| Compound | Symmetry | Theory | Energy of formation [eV per atom] |
|---|---|---|---|
| ZrSnPt6 | Fm-3m | r²SCAN | -0.72 |